Computed values

Calculations on rhombohedral Sn4PbS5 (R-3m, No. 166) with PBEsol yield a C44 of 52.51 GPa, a Voigt-Reuss-Hill Poisson ratio ν_VRH of 0.268, a longitudinal wave velocity of the polycrystalline aggregate of 4.260 km s⁻¹, an isotropic aggregate V_S of 2.399 km s⁻¹ and a Θ_D (elastic) of 275.3 K.
Calculations on monoclinic HgPdTl2Cl6 (C2/m, No. 12) with PET-MAD-S 1.6 (machine-learned potential) (remark: without LO-TO splitting) yield a highest optical phonon frequency at Γ of 358 1/cm.
With r2SCAN+D3(BJ), we obtain for trigonal TiHf4S6Se4 (P3m1, No. 156) a theoretical E_g of 0.47 eV.
Calculations on tetragonal PtS (at p = 6 GPa) with HSE06 yield a theoretical smallest direct gap of 1.878 eV. In experiments on PtS (P42/mmc) at ambient pressure, the band gap is 0.64 eV (thermal gap).
With r²SCAN, we obtain for tetragonal CuY2La (P4/mmm, No. 123) an electronic density of states near the Fermi level (within about 0.2 eV) of 1.231 states/eV per atom, an average Fermi velocity of 3.050 10⁵ m/s, an orientationally averaged unscreened plasma frequency of 4.047 eV, an intraband plasma frequency ω_p (E ∥ ab) of 4.532 eV, a Drude plasma energy ħω_p along the c axis of 2.838 eV and a product of resistivity and electron mean free path, averaged over directions of 12.32 10⁻¹⁶ Ω m².
With r2SCAN+D3(BJ), we obtain for CsHO (Cmc21) a low-frequency dielectric constant of 11.0.
With r²SCAN, we obtain for monoclinic MgSiN2 (Cm, No. 8) a calculated density of 3.142 g/cm^3, a mean nearest-neighbor separation of 1.796 Å, an a of 10.12 Å, a b lattice parameter of 3.017 Å, a c-axis length of 5.624 Å and a β (conventional cell) of 98.34 deg. In the lab, MgSiN2 (Pna21) shows a density of 3140 kg/m³ (ceramic, 300 K).
Calculations on trigonal ZnCo2TiGe2 (P-3m1, No. 164) (at the lattice parameters of ScCo2ZnGe2) with r²SCAN yield an electronic density of states near the Fermi level (within about 0.2 eV) of 0.742 states/eV per atom, an orientationally averaged unscreened plasma frequency of 3.179 eV, an intraband plasma frequency ω_p (E ∥ ab) of 3.111 eV, a Drude plasma energy ħω_p along the c axis of 3.312 eV, a product of resistivity and electron mean free path, averaged over directions of 15.54 10⁻¹⁶ Ω m² and an in-plane ρλ product of 16.63 10⁻¹⁶ Ω m².
Calculations on rhombohedral Zn5SSe4 (R3m, No. 160) (biaxial ε_∥ = -1.2%, (11-20) plane) with PBEsol yield a c-axis length of 47.74 Å, a calculated density of 5.239 g/cm^3, a mean nearest-neighbor separation of 2.385 Å, a minimum first-shell distance around S of 2.307 Å, a longest center-to-vertex distance in the S coordination polyhedron of 2.373 Å and a relative change in the (11-20) interplanar spacing of 0.953 %.
With r²SCAN, we obtain for tetragonal Ta3Si (I4/mmm, No. 139) a ρλ along the c-axis of 14.81 10⁻¹⁶ Ω m².
Calculations on orthorhombic Ge8SiC (Imm2, No. 44) (biaxial ε_∥ = -1.2%, (001) plane) with PBEsol (remark: without LO-TO splitting) yield a highest optical phonon frequency at Γ of 491 1/cm.
Calculations on monoclinic Se2S (C2, No. 5) (biaxial ε_∥ = +2.4%, (010) plane) with rev-vdW-DF2 yield a V/N of 25.3 Å^3/atom.